| formula | space group | case | method | remark | result |
|---|---|---|---|---|---|
| ReSSe | No. 160 | - | SCAN | doubtful: it includes the strain energy of another functional's geometry | formation energy -0.15 eV/atom |
| GaAlBP3 | No. 20 | +4.5% shear strain between [010] and [001] | DFT (PBEsol) | - | hole mass (harmonic mean over directions) 0.347 m_e |
| NiO | - | nanosheet | HSE06 hybrid DFT | - | net magnetic moment 0.00 μB/atom |
| InGaSb2 | Pmmn | at 8 GPa | DFT (PBEsol) | - | density 7.800 g/cm³; mean distance to the nearest neighbour 2.780 Å; shortest distance from In to its first shell of neighbours 2.817 Å; longest distance from In to its first shell of neighbours 2.999 Å; change in volume -23.82 % |